Calculated properties

Formula & Space group & System & Functional & Result \\
\hline
Sc2CrIr5B2 & P4/mbm, #127 & Mo_Cr defect, on 1 of 4 sublattice sites & N12 & electronic DOS in a window of about ±0.4 eV centered on the Fermi energy 0.513 states/eV per atom; spin polarization around the Fermi energy 37.25 %; total magnetic moment per cell 8.869 Bohr magnetons; highest spin moment of any atom 2.590 Bohr magnetons \\
CaY2Cu & P4/mmm & - & DFT (r2SCAN) & electronic DOS in a window of about ±0.4 eV centered on the Fermi energy 1.028 states/eV per atom \\